Simulation summary

A film, in (112̄0) orientation, of intermetallic PdAgSn₂ (thickness ~10 Å, Ga replacing the outermost Sn atoms) was studied in r²SCAN, where its theoretical band gap E_g equals 0.00 eV.
Within HSEsol, orthorhombic BaSnS₃ (barium tin sulfide) [No. 62] is found to have a theoretical band gap E_g of 1.73 eV.